Computed values

Ag4CuAl3 (P2/m, no. 10), (110)-oriented surface, 7.4 Å thin film by DFT (PBEsol) (remark: doubtful: the cells may differ in a second way, such as a distortion that only some of them made, so their differences needn't come from the stated change) => E_surf 0.93 J/m2